Compound	Symmetry	System	Functional	Remark	Result
Ca6SO2Br6	P-31m	same cell size and shape as Ca6SO2Cl6	SevenNet-l3i5+D3(BJ) (machine-learned potential)	-	shear modulus (Hill average) 23.28 GPa; Young's modulus (Hill average) 61.71 GPa; elastic constant C11 89.03 GPa; elastic constant C12 45.80 GPa; elastic constant C13 42.73 GPa; elastic constant C33 89.01 GPa
LiAuZn2Ge	I4mm	-	PET-OMat-S (machine-learned potential)	-	lowest optical phonon at the zone centre (negative if imaginary) 68.69 cm⁻¹
O2BrF	Cc	at 2 GPa	rev-vdW-DF2	-	volume 14.5 Å³/atom
C8H4N2S2	P21/c	-	rVV10	doubtful	mean electron effective mass 4.27 m_e